Simulation summary

The (10-10) surface of MgCuP in P63mc (6.8 Å film) was studied in sX-LDA, where its conduction band minimum below the vacuum level equals 4.22 eV. Within DFT-PBEsol, a neutral Gd-on-Fe antisite in GdFe2B2 in I4/mmm (25-atom cell) is found to have an average displacement of first-nearest-neighbor atoms away from the defect site of 0.375 Å and a displacement d_max of the most displaced host atom of 0.749 Å. Within DFT (LDA), a sheet of MgV2Cl6 in C2/m (1 layer) (remark: not the ground state) is found to have a conduction band minimum below the vacuum level of 3.61 eV. Within DFT-r2SCAN, Al1 Sn1 Ti2 in P4/mmm is found to have a near-Fermi-level density of states (DOS, window half-width ≈ 0.4 eV) of 0.671 states/eV per atom.